Computed values

crystal	space group	method	formation enthalpy [eV atom⁻¹]
rhombohedral TlHgAsSe	R3m	r2SCAN meta-GGA	-0.1
Rb2SnCl4I2	I4/mmm	DFT (PBEsol)	-1.4